First-principles data

DFT-r2SCAN gives ordered PdIn₀.₅Al₀.₅ (P4/mmm) a mean atomic volume of 16 Å3/atom.

r2SCAN+D3(BJ) predicts that MgCd2ZnSe4 (R3m) has a mean atomic volume of 26 Å3/atom.

DFT-HSE06 predicts that Cs₄Br₂IClF₄ (Amm2) has a mean atomic volume of 33 Å3/atom.

PET-OMAD-S (machine-learned potential) gives CdHg2Zn2S5 (Imm2) a Hill shear modulus of 21.31 GPa, a VRH Young's modulus of 57.65 GPa, an isotropic Poisson ratio (VRH) of 0.353, an isotropic aggregate VP of 3.978 km s⁻¹, a transverse wave speed cT in a polycrystalline solid of 1.898 km s⁻¹ and a Debye temperature (elastic) of 224.8 K.